Within DFT-HSE06, InGa2BAsP3 in Cm, No. 8 (remark: doubtful) is found to have a mean electron effective mass of 0.21 electron masses.
Within DFT-PBEsol, NaTlCdSe2 in C2/m, No. 12 is found to have a mean electron effective mass of 0.21 electron masses.
Within DFT-PBEsol, ScZnPO in P4/nmm, No. 129 is found to have a mean electron effective mass of 1.28 electron masses.
Within rVV10, CdSnGe2O6 in R3, No. 146 (remark: doubtful: it relaxed to a cell whose proportions differ from the given one's by over 8%) is found to have a mean electron effective mass of 0.86 electron masses.
Within DFT-HSE06, CsYCdI6 in P312 is found to have a mean electron effective mass of 0.68 electron masses.
Mg4SnS3Se2 in Imm2, No. 44 was studied in DFT-HSE06, where its mean electron effective mass equals 0.33 electron masses.
Within DFT-PBEsol, CsBaSrO6I in R3, No. 146 (remark: doubtful) is found to have a mean electron effective mass of 0.62 electron masses.
Within DFT-r2SCAN, YAgSe2 in P-3m1, No. 164 is found to have a mean electron effective mass of 0.63 electron masses.
Within mBJ, Mg4TeO3 in P6_3mc, No. 186 is found to have a mean electron effective mass of 0.34 electron masses.
Y2HfZrN2O4 in C2, No. 5 was studied in MS1, where its mean electron effective mass equals 0.63 electron masses.
Within DFT-r2SCAN, Sc2Se2O6ClF in Pm, No. 6 is found to have a mean electron effective mass of 1.98 electron masses.
CsNa2Sc3Se6 in Cm was studied in DFT-r2SCAN (remark: doubtful), where its mean electron effective mass equals 0.87 electron masses.
Within r2SCAN+rVV10, Cu2Ga2S3Se in Cm is found to have a mean electron effective mass of 0.10 electron masses.
Zn4Se3SF4 in P1, No. 1 was studied in DFT-PBEsol, where its mean electron effective mass equals 0.54 electron masses.
Within r2SCAN+D4, AgBSSe in I2_12_12_1, No. 24 is found to have a mean electron effective mass of 0.36 electron masses.
Within r2SCAN+D3(BJ), Na2HOCl in P21/m is found to have a mean electron effective mass of 0.44 electron masses.